Within optPBE-vdW, a neutral V$_{\mathrm{Zr}}$ center (site 1 of 4) in Zr$_{8}$C$_{4}$O (P$\bar{4}$m2) (26 atoms per supercell) is found to have a density of states within about 0.4 eV of the Fermi energy of 0.565 states/eV per atom.

Cr3Si-type Mo$_{3}$Al was studied in HSE06, where its density of states within about 0.4 eV of the Fermi energy equals 0.355 states/eV per atom.

Within PBEsol, a C$_{\mathrm{N}}$ center in scandium aluminum nitride Sc$_{2}$AlN (P6$_{3}$/mmc) (25% C doping) is found to have a density of states within about 0.4 eV of the Fermi energy of 0.604 states/eV per atom.

A neutral W$_{\mathrm{Se}}$ center (site 3 of 3) in W$_{3}$VS$_{5}$Se$_{3}$ (Pm) (24 atoms per supercell) was studied in r2SCAN+rVV10, where its density of states within about 0.4 eV of the Fermi energy equals 0.068 states/eV per atom.

Within r2SCAN, a neutral N$_{\mathrm{i}}$ center in intermetallic RhPt$_{2}$Zn$_{4}$ (I4/mmm) (28 atoms per supercell) is found to have a density of states within about 0.4 eV of the Fermi energy of 0.288 states/eV per atom.

Within MGGAC, a Pt$_{\mathrm{Rh}}$ center (site 2 of 2) in intermetallic Ru$_{3}$Rh$_{2}$Co$_{7}$ (P3m1) (25% Pt doping) is found to have a density of states within about 0.4 eV of the Fermi energy of 0.939 states/eV per atom, a spin polarization near E$_{F}$ of -28.43 % and a maximum spin magnetic moment on a single atom of 2.048 Bohr magnetons.

Within r2SCAN-L, ordered In$_{4.5}$Ga$_{0.5}$Sn (P4/mmm) is found to have a density of states within about 0.4 eV of the Fermi energy of 0.496 states/eV per atom.

Within HSE06, intermetallic NbW$_{3}$Co$_{8}$ (P$\bar{4}$m2) is found to have a density of states within about 0.4 eV of the Fermi energy of 0.449 states/eV per atom, a spin polarization near E$_{F}$ of -24.28 %, a maximum spin magnetic moment on a single atom of 2.245 Bohr magnetons and a formation energy referenced to the Fd$\bar{3}$m phases of NbCo$_{2}$ and WCo$_{2}$ of -132.4 meV atom⁻¹.

Within HSE06, a W$_{\mathrm{Cr}}$ center (8-fold site) in intermetallic Mo$_{4}$Cr$_{3}$ (I4/mmm) (1 of 15 replaced) is found to have a density of states within about 0.4 eV of the Fermi energy of 0.499 states/eV per atom.

Within HSE06, La4Te3S (R-3m) is found to have a density of states within about 0.4 eV of the Fermi energy of 0.476 states/eV per atom.

A neutral B$_{\mathrm{i}}$ center in Ba$_{2}$La$_{4}$Sb$_{3}$O$_{2}$ (I4/mmm) (33 atoms per supercell) was studied in TM, where its density of states within about 0.4 eV of the Fermi energy equals 0.463 states/eV per atom.

Within r2SCAN, a neutral V$_{\mathrm{Y}}$ center in intermetallic Y$_{2}$AgSn (P4/mmm) (32 atoms per supercell) is found to have a density of states within about 0.4 eV of the Fermi energy of 0.655 states/eV per atom.

Within r2SCAN+rVV10, a vanadium substitutional on Mn in manganese palladium sulfide MnPd$_{5}$S (P4/mmm) (1 of 4 replaced) is found to have a density of states within about 0.4 eV of the Fermi energy of 0.441 states/eV per atom, a spin polarization near E$_{F}$ of 18.84 %, a total spin magnetic moment of the cell of 16.73 Bohr magnetons and a maximum spin magnetic moment on a single atom of 4.400 Bohr magnetons.

the lanthanum titanium germanide LaTiGe$_{3}$ (P6$_{3}$/mmc) was studied in optB88-vdW, where its density of states within about 0.4 eV of the Fermi energy equals 0.343 states/eV per atom.

Within HSE06, a neutral Pt$_{\mathrm{Au}}$ center in intermetallic Pt$_{5}$Au$_{4}$ (I4/mmm) (27 atoms per supercell) (remark: doubtful) is found to have a density of states within about 0.4 eV of the Fermi energy of 0.664 states/eV per atom.

Within MGGAC, a Rh$_{\mathrm{Co}}$ center (16-fold site) in intermetallic HfCo$_{5}$ (F$\bar{4}$3m) (1 of 20 replaced) is found to have a density of states within about 0.4 eV of the Fermi energy of 0.894 states/eV per atom, a spin polarization near E$_{F}$ of -56.83 %, a total spin magnetic moment of the cell of 29.75 Bohr magnetons and a maximum spin magnetic moment on a single atom of 1.886 Bohr magnetons.